According to PBEsol, a neutral Hf vacancy in ordered Hf₀.₅Zr₀.₅N (P-6m2, hexagonal) (supercell of 36 atoms) has an average displacement of first-nearest-neighbor atoms away from the defect site of 0.109 Å and a maximum atomic displacement in the host lattice of 0.113 Å.
According to PBE, a neutral Li vacancy in ordered Na₀.₅Li₀.₅NbO₃ (R3, rhombohedral) (supercell of 40 atoms) has an average displacement of first-nearest-neighbor atoms away from the defect site of 0.121 Å and a maximum atomic displacement in the host lattice of 0.159 Å.